DFT results

aluminum nitride (AlN) (space group P63mc), B4 structure, fully relaxed (pure) shear in the (0001)[2-1-10] system by RPBE (remark: the same calculation in r2SCAN missed its lab check) => ideal shear strength (first maximum of the true stress) 18.2 GPa
reaction SiClI3* → SiI3* + Cl* on Si-terminated ZrSi2(021) (axes c < a < b) by harmonic transition-state theory on rev-vdW-DF2 (remark: this method missed its lab check on barriers; the path may rise further; only an estimate, as no saddle converged) => log10 k_f(200 °C) in s⁻¹ 11.7, log10 k_f(300 °C) in s⁻¹ 11.7, log10 k_f(400 °C) in s⁻¹ 11.7, log10 of the reverse rate constant in s⁻¹ at 300 °C, per site at unit coverages -1.4, log10 of the reaction probability per gas-surface collision at 300 °C 0.0
substitutional B on the Si site at the Si-terminated CoSi2(111)/β-Si3N4(0001) coincidence interface, solute coverage 1 atom per 0.49 nm², 4:1 coincidence cell, 0° rotation, Si3N4 strained -1.2% and -1.2% by RPBE (remark: the same calculation in r2SCAN missed its lab check; an idealized interface, with no sites tried inside the Si3N4; the fracture surfaces are metastable) => Rice-Wang change in cleavage work per impurity atom (negative when embrittling), impurity left on the CoSi2 side of the cleaved interface 0.38 eV
β-Si3N4(0001) with 6.0 OH and 6.0 NH per nm², N atom (in C8H25HfN4; bonded to H, 2 C and Hf; donating an H bond to O) of reacted Hf(NMe2)4 (turned into C8H25HfN4 (with H from the slab, on O)), coverage 0.67 per nm² by HSE06 ΔSCF on r2SCAN+rVV10 geometries (remark: its lab check passed, but had no case like this; the surface is metastable, as it has a lower form; other products may be lower) => BE(N 1s) relative to E_vac of the surface prior to adsorption (single-line experimental calibration) 405.86 eV, nitrogen 1s core-electron binding energy shift (ΔCEBE) from the same level in the substrate 2.96 eV
copper (Cu) (space group Fm-3m), one-dimensional strain normal to (100), laterally clamped by DFT (r2SCAN) (remark: past the first instability in r2SCAN) => stiffness of the softest long-wavelength acoustic mode at a tensile strain of 18% -4.5 GPa, stiffness of the softest long-wavelength acoustic mode at a tensile strain of 21% -6.9 GPa, stiffness of the softest long-wavelength acoustic mode at a tensile strain of 27% -10.1 GPa
interstitial H near the a-Al2O3/a-InGa3Zn2O8 interface, amorphous InGa3Zn2O8 layer, 0.6 Å away from interface 1, bonded to 1 oxygen when the charge is +1, and to 1 gallium and 1 zinc when it is -1, Fermi level at the top of the valence band of amorphous InGa3Zn2O8, with respect to H2 molecules by HISS (remark: one site in one model; the H stays a proton, with its electrons on the stack's own atoms; not converged with the cell's size; not checked against measurements) => formation energy (q = 0) 1.57 eV
one Bi atom on a free-standing pristine PtSe2 monolayer with the octahedral 1T structure by RPBE on r2SCAN+rVV10 geometries (remark: not checked against measurements) => ΔE‡ for passage through the sheet, relative to the landing site 2.42 eV
BMe3 adsorbed on bare Ir(111), coverage 0.98 per nm², reacted: split into BC2H6 (on Ir) and CH3 (on Ir), 1 B-C bond opened by rev-vdW-DF2 (remark: the same calculation in r2SCAN+rVV10 missed its lab check; other products may be lower) => reactive adsorption energy E_ads vs. gas-phase adsorbate (more negative = stronger binding) -0.67 eV